According to r²SCAN, YBi2RuO8 [Cmmm] (remark: metallic, and in good metals electrons carry most of the heat) has a bulk over shear modulus of 2.25, a longitudinal sound speed of 5.55 km/s, a transverse sound speed of 2.93 km/s, a mean sound speed of 3.27 km/s, a Debye temperature of 406 K and a minimum lattice thermal conductivity of 1.1 W/(m K). According to r²SCAN, La3BeSbS7 [P63] has a bulk over shear modulus of 1.81, a longitudinal sound speed of 4.27 km/s, a transverse sound speed of 2.41 km/s, a mean sound speed of 2.68 km/s, a Debye temperature of 276 K and a minimum lattice thermal conductivity of 0.61 W/(m K). At the r²SCAN+rVV10 level, SrSnSe2 [Pmc21] shows a bulk over shear modulus of 1.66, a longitudinal sound speed of 3.60 km/s, a transverse sound speed of 2.08 km/s, a mean sound speed of 2.31 km/s, a Debye temperature of 227 K and a minimum lattice thermal conductivity of 0.47 W/(m K). According to r²SCAN+rVV10, Zr2GeAsTe2 [P-4m2] (remark: metallic, and in good metals electrons carry most of the heat) has a bulk over shear modulus of 1.37, a longitudinal sound speed of 3.75 km/s, a transverse sound speed of 2.28 km/s, a mean sound speed of 2.52 km/s, a Debye temperature of 262 K and a minimum lattice thermal conductivity of 0.56 W/(m K). At the r²SCAN level, Sc3CoSn [P63/mmc] (remark: metallic, and in good metals electrons carry most of the heat) shows a bulk over shear modulus of 1.54, a longitudinal sound speed of 5.16 km/s, a transverse sound speed of 3.05 km/s, a mean sound speed of 3.37 km/s, a Debye temperature of 365 K and a minimum lattice thermal conductivity of 0.83 W/(m K). At the r²SCAN+rVV10 level, BaAu2SiSe3S [P1] shows a bulk over shear modulus of 3.15, a longitudinal sound speed of 2.77 km/s, a transverse sound speed of 1.31 km/s, a mean sound speed of 1.47 km/s, a Debye temperature of 147 K and a minimum lattice thermal conductivity of 0.34 W/(m K). According to r²SCAN, NiZnSi [P4/nmm] (remark: metallic, and in good metals electrons carry most of the heat) has a bulk over shear modulus of 2.71, a longitudinal sound speed of 5.49 km/s, a transverse sound speed of 2.73 km/s, a mean sound speed of 3.07 km/s, a Debye temperature of 387 K and a minimum lattice thermal conductivity of 1.1 W/(m K). At the r²SCAN+rVV10 level, Ba2LaInTe4 [P2/m] shows a bulk over shear modulus of 1.85, a longitudinal sound speed of 3.26 km/s, a transverse sound speed of 1.83 km/s, a mean sound speed of 2.04 km/s, a Debye temperature of 178 K and a minimum lattice thermal conductivity of 0.33 W/(m K). According to r²SCAN, Ta5VMo6 [Immm] (remark: metallic, and in good metals electrons carry most of the heat) has a bulk over shear modulus of 3.12, a longitudinal sound speed of 5.11 km/s, a transverse sound speed of 2.42 km/s, a mean sound speed of 2.73 km/s, a Debye temperature of 320 K and a minimum lattice thermal conductivity of 0.86 W/(m K). According to r²SCAN+U, K4Mg3VF12 [Im-3m] has a bulk over shear modulus of 1.65, a longitudinal sound speed of 6.59 km/s, a transverse sound speed of 3.82 km/s, a mean sound speed of 4.24 km/s, a Debye temperature of 537 K and a minimum lattice thermal conductivity of 1.4 W/(m K). According to r²SCAN, Sr2Ag3Sn2 [C2/m] (remark: metallic, and in good metals electrons carry most of the heat) has a bulk over shear modulus of 1.77, a longitudinal sound speed of 3.39 km/s, a transverse sound speed of 1.92 km/s, a mean sound speed of 2.14 km/s, a Debye temperature of 214 K and a minimum lattice thermal conductivity of 0.46 W/(m K). According to r²SCAN+U, Li3Fe2(PO4)3 [R-3] has a bulk over shear modulus of 1.91, a longitudinal sound speed of 7.46 km/s, a transverse sound speed of 4.14 km/s, a mean sound speed of 4.61 km/s, a Debye temperature of 612 K and a minimum lattice thermal conductivity of 1.7 W/(m K). At the r²SCAN level, TaMoGaC [P-3m1] (remark: metallic, and in good metals electrons carry most of the heat) shows a bulk over shear modulus of 1.92, a longitudinal sound speed of 5.69 km/s, a transverse sound speed of 3.16 km/s, a mean sound speed of 3.52 km/s, a Debye temperature of 438 K and a minimum lattice thermal conductivity of 1.2 W/(m K). According to r²SCAN, Pt2GaSb [P-6m2] (remark: metallic, and in good metals electrons carry most of the heat) has a bulk over shear modulus of 3.29, a longitudinal sound speed of 4.08 km/s, a transverse sound speed of 1.90 km/s, a mean sound speed of 2.14 km/s, a Debye temperature of 239 K and a minimum lattice thermal conductivity of 0.62 W/(m K). According to r²SCAN+U, FeTaO4 [P2/c] has a bulk over shear modulus of 2.36, a longitudinal sound speed of 6.58 km/s, a transverse sound speed of 3.43 km/s, a mean sound speed of 3.83 km/s, a Debye temperature of 514 K and a minimum lattice thermal conductivity of 1.5 W/(m K). According to r²SCAN, La2PtAu [P21/m] (remark: metallic, and in good metals electrons carry most of the heat) has a bulk over shear modulus of 4.25, a longitudinal sound speed of 3.12 km/s, a transverse sound speed of 1.32 km/s, a mean sound speed of 1.49 km/s, a Debye temperature of 149 K and a minimum lattice thermal conductivity of 0.36 W/(m K).